First-principles data

| formula | space group | case | theory | result | observed |
|---|---|---|---|---|---|
| B2 Nb1 O8 Ta1 | No. 119 | - | r²SCAN | mass density 6.61 g/cm3; energy above the convex hull of competing phases 0 meV/atom; cohesive energy (E_coh) 6.99 eV/atom | - |
| HP-bismuth oxide | No. 159 | - | r²SCAN+rVV10 | mass density 9.99 g/cm3; energy above the convex hull of competing phases 27 meV/atom; cohesive energy (E_coh) 4.05 eV/atom | Bi2O3 (P21/c): cohesive energy 3.61 eV per atom (heats of formation); Bi2O3 (α, P21/c): density 9.2 g/cm³ (directly measured density) |
| Cl3 Cs1 Cu2 | No. 63 | - | r²SCAN+rVV10 | conduction-band density of states effective mass 0.41 m_0; lightest principal electron mass 0.42 m_0; maximum directional electron effective mass 0.42 m_0; CB to CB+1 separation ΔE at the CBM k-point 1.62 eV; hole density-of-states effective mass 10.45 m_0; smallest principal effective mass of holes 8.17 m_0 | - |
| nordenskiöldine (CaSn(BO3)2) | - | gap: HSE06, wavelength: 589, thickness: 500 | r²SCAN | calculated E_P at the smallest direct gap 2.36 eV | - |
| Bi2 Cl1 Cs1 F6 | No. 44 | - | DD-RSH-CAM with spin-orbit coupling | calculated band gap E_g 6.5 eV | - |
| Ga1 Li1 Pt2 | No. 225 | - | GGA-PBE | net magnetic moment μ 0.0 μB per atom | - |
| In1 Po1 | No. 225 | - | GGA-PBEsol | ω_log 6.1 meV; defect-free London length λ_L 36 nm; superconducting coherence length in the clean limit 599 nm; relative width of the superconducting gap distribution on the Fermi surface 24 %; product λ⟨ω²⟩ of EPC constant and mean square phonon frequency 40 meV² | - |
| CsCl-type LuPd | - | wavelength: 633, thickness: 10 | GGA-PBEsol | chroma C* 24; α_sol (flat surface) 36 %; luminous transmittance in daylight (10 nm film) 57 %; bandwidth of hyperbolic dispersion 0.00 eV; ΔR between polarizations at 633 nm 0 points; volume-normalized absorption cross-section of a small spherical particle in water, averaged over λ = 400–700 nm 33.7 μm² per μm³ | - |
| H2 P2 Pt1 | No. 14 | - | r²SCAN+rVV10 | cell volume per atom 14 Å³ per atom | - |
| ZnScGaO4 | R3m | temperature: 300, carriers: electrons, doping: 19 | r²SCAN | ε_inf specified in the AMSET settings 4.0; ε_s (AMSET input) 14.5; effective polar optical phonon energy ħω_po 71 meV; longitudinal modulus C_L as entered in AMSET 278 GPa | - |
| HfTe3 | C2/m | - | r²SCAN | bandwidth of hyperbolic dispersion 0.25 eV; chroma C* 9; L* colour parameter 67; a* (CIE 1976 L*a*b*) 1; b* value 9; lowest principal plasma energy 1.06 eV | - |
| P3 Ra1 W3 | No. 176 | - | r²SCAN | √⟨v_F²⟩ 2.00 10⁵ m/s | - |
| CsTa(PO4)2 | P21/m | - | HSE | calculated lowest direct bandgap 4.71 eV | - |
| PdBi | P63/mmc | - | anisotropic Eliashberg theory in PBEsol | superconducting transition temperature from anisotropic Eliashberg theory 0.5 K | PdBi (α, P21): superconducting temperature 3.7 K (single crystal, tunnel diode oscillator) |
| Ga2 Rh1 Y1 | No. 63 | - | r²SCAN+rVV10 | transport spin polarisation P_t (negative for minority spin) 0.0 %; √⟨v_F²⟩ 4.91 10⁵ m/s; minimum plasma energy ħω_p over all directions 4.40 eV; ρλ product 11.9 10⁻¹⁶ Ω m²; minimum ρλ over the transport axes 10.4 10⁻¹⁶ Ω m²; ρ_0λ along the worst transport axis 13.2 10⁻¹⁶ Ω m² | - |
| Ge1 Ir1 Lu1 | No. 62 | - | r²SCAN+rVV10, from the Fermi surface | ⟨ω_p⟩ 2.46 eV | - |
| Cs1 Lu1 O2 | No. 194 | temperature: 300 | Boltzmann equation in PET-MAD (on a structure that the potential relaxed and DFT didn't) | thermal-conductivity-weighted median phonon mean free path at 300 K from the BTE with a machine-learning interatomic potential 23.3 nm | - |
| As2 Cs1 Sn1 Zn4 | No. 123 | - | r²SCAN | net magnetic moment μ 0.0 μB per atom | - |
| Br2 Cl2 Rb2 Sn1 | No. 139 | - | HSE | calculated lowest direct bandgap 1.91 eV | - |
| K3BiF6 | R-3 | temperature: 300 | PET-OMAD, anharmonic (SCPH), static frequency at 300 K (on a structure that the potential relaxed and DFT didn't) | static-limit frequency of the softest q = 0 optical phonon at 300 K from SCPH with a machine-learned force field -14 cm^-1 | - |
| Li3Pd2Br7 | P-1 | - | r²SCAN+rVV10 | largest atomic magnetic moment 0.99 μ_B; magnetization 0.00 T; min(E_non-FM) − E_FM -87 meV per magnetic atom | - |
| B1 Be2 Li1 S4 | No. 31 | - | r²SCAN | net magnetic moment μ 0.0 μB per atom | - |
| Ir1 P1 Th1 | No. 156 | - | isotropic Eliashberg theory in PBEsol | isotropic Eliashberg T_c 0.8 K | - |
| double perovskite Sr2CaTeO6 | - | - | r²SCAN | mass density 5.23 g/cm3; energy above the convex hull of competing phases -39 meV/atom; cohesive energy (E_coh) 5.12 eV/atom | - |